Simulation summary

(11-20)-oriented Sc2SbTe surface (P63/mmc, hexagonal), 8.2 Å thick film | GGA-PBEsol | work function 4.01 eV
TaSn2Se6 (C2/m, monoclinic), 2D sheet, 1 layer thick | MS-PBEl | work function 5.18 eV
La5IrGa2 (Pbam), (100) surface, 19.8 Å film | rev-vdW-DF2 | work function 2.65 eV
Nb2Si (I4/mcm), (101) surface, 3.9 Å film | HSE12s | work function 3.99 eV